First-principles data

With r2SCAN, against HSE06's band edges, we obtain for the point defect Cr_Al in Zn2AlO2N in #36 a donor depth below Ec of 0.22 eV and a deepest defect level measured from the nearest band edge of 1.04 eV. Calculations on the point defect Co_i in cubic BaZrO3 with r2SCAN, against HSE06's band edges yield a donor depth below Ec of 0.90 eV, an energy of the defect's acceptor level (E_VBM = 0) of 4.53 eV and a deepest defect level measured from the nearest band edge of 1.79 eV.